formula  symmetry  theory  near-Fermi-level density of states (DOS, window half-width ≈ 0.2 eV) [states/eV per atom]  G_VRH [GPa]  Hill Young's modulus E_H [GPa]  isotropic Poisson ratio (VRH)  longitudinal wave velocity of the polycrystalline aggregate [km s⁻¹]  shear sound speed (polycrystalline) [km s⁻¹]
As1 Ni3 Sr4  No. 25  PBEsol  0.602  20.19  51.38  0.272  3.619  2.025